Calculated properties

When the (110) surface of Zr8N7 (C2/m) (ending in 2 Zr over 2 N, 2 Zr and 2 N) is calculated with r2SCAN, the work function φ is 3.37 eV.
When the (001) surface of La2Zr2O5Se2 (I4/mmm) (ending in Se over La) is calculated with r2SCAN, the perpendicular relaxation of the outermost selenium atoms away from the slab's central plane is 0.05 angstrom.